Ge7Si5 (space group Cm, no. 8) (applied [001]–[010] shear of +1.5%) was studied in MACE-MPA-0 (machine-learned potential), where its energy relative to the unstrained cell equals 0.695 meV/atom and its shear stress equals 0.671 GPa.
Ti3Co3Ge2Si (space group P-6) (+2.4% uniaxial strain along [1-100]) was studied in MACE-MPA-0 (machine-learned potential), where its energy relative to the unstrained cell equals 3.424 meV/atom and its uniaxial stress, positive in tension equals 3.305 GPa.